With TPSS, we obtain for PbSnSeTe (space group R3m) (-3.6% biaxial strain in the (0001) plane, other dimensions held) an energy relative to the unstrained cell of 28.29 meV/atom and a mean in-plane stress, positive in tension of -4.259 GPa.

With CHGNet 0.3.0 (machine-learned potential), we obtain for ScAl3O6 (space group #8) (+2.4% biaxial strain in the (100) plane) an energy relative to the unstrained cell of 8.974 meV/atom and a mean in-plane stress, positive in tension of 5.444 GPa.

With r²SCAN, we obtain for ScInN2 (space group C2/m) (+1.5% biaxial strain in the (001) plane) an energy relative to the unstrained cell of 5.151 meV/atom and a mean in-plane stress, positive in tension of 4.755 GPa.

With PET-OMat-S (machine-learned potential), we obtain for Co4Pd3Ni (space group #38) (-1% biaxial strain in the (001) plane) an energy relative to the unstrained cell of 2.376 meV/atom and a mean in-plane stress, positive in tension of -3.015 GPa.